Simulation summary

C$_{13}$H$_{24}$N$_{2}$O (space group P2/c) was studied in r²SCAN+rVV10, where its electron density of states mass equals 3.9 m_e, its effective density of conduction states at 300 K equals 1.9e+20 per cm³, its distance to the next conduction band equals 0.12 eV, its hole mass equals 7.4 m_e, its hole density of states mass equals 6.9 m_e and its effective density of valence states at 300 K equals 4.5e+20 per cm³.
Within r²SCAN+rVV10, Na2CdSnSe4 (space group I-4) is found to have an electron density of states mass of 0.26 m_e, an effective density of conduction states at 300 K of 3.3e+18 per cm³, a distance to the next conduction band of 1.79 eV, a hole mass of 0.77 m_e, a hole density of states mass of 0.79 m_e and an effective density of valence states at 300 K of 1.8e+19 per cm³.
Within r²SCAN+rVV10, Cd(BrO$_{3}$)$_{2}$·2H$_{2}$O (space group P2$_{1}$2$_{1}$2$_{1}$) is found to have an electron density of states mass of 5.1 m_e, an effective density of conduction states at 300 K of 2.9e+20 per cm³, a distance to the next conduction band of 0.00 eV, a hole mass of 25 m_e, a hole density of states mass of 16 m_e and an effective density of valence states at 300 K of 1.7e+21 per cm³.
KCrP2Se3S4 (space group C2) was studied in r²SCAN+rVV10, where its electron density of states mass equals 5.7 m_e, its effective density of conduction states at 300 K equals 3.4e+20 per cm³, its distance to the next conduction band of its spin equals 0.00 eV, its hole mass equals 1.4 m_e, its hole density of states mass equals 5.5 m_e and its effective density of valence states at 300 K equals 3.3e+20 per cm³.
Within r²SCAN+rVV10, Ag$_{3}$Cd$_{2}$Cl$_{8}$ (space group C2/m) is found to have an electron density of states mass of 11 m_e, an effective density of conduction states at 300 K of 9.5e+20 per cm³, a distance to the next conduction band of its spin of 2.30 eV, a hole mass of 3.2 m_e, a hole density of states mass of 4.5 m_e and an effective density of valence states at 300 K of 2.4e+20 per cm³.
Within r²SCAN+rVV10, C$_{22}$H$_{26}$CdN$_{8}$O$_{6}$ (space group P-1) is found to have an electron density of states mass of 15 m_e, an effective density of conduction states at 300 K of 1.4e+21 per cm³, a distance to the next conduction band of 0.01 eV, a hole mass of 11 m_e, a hole density of states mass of 10 m_e and an effective density of valence states at 300 K of 7.9e+20 per cm³.
Within r²SCAN+rVV10, Rb2LiRhBr6 (space group #164) is found to have an electron density of states mass of 3.3 m_e, an effective density of conduction states at 300 K of 1.5e+20 per cm³, a distance to the next conduction band of 0.42 eV, a hole mass of 3.5 m_e, a hole density of states mass of 6.9 m_e and an effective density of valence states at 300 K of 4.5e+20 per cm³.
C10H18AgN3O6 (space group P-1) was studied in r²SCAN+rVV10, where its electron density of states mass equals 12 m_e, its effective density of conduction states at 300 K equals 1.1e+21 per cm³, its distance to the next conduction band equals 0.04 eV, its hole mass equals 5.5 m_e, its hole density of states mass equals 6.6 m_e and its effective density of valence states at 300 K equals 4.3e+20 per cm³.